Formula  Symmetry  Functional  Result
rhombohedral Cs$_2$F$_{12}$Rh$_3$Tl  R-3m  r2SCAN  electron band mass 4.60 m₀
hexagonal FeLa$_3$O$_6$S$_3$W  P6$_3$/m  r2SCAN  shortest W–O distance 1.93 Å; shortest Fe–S distance 2.42 Å; shortest La–O distance 2.44 Å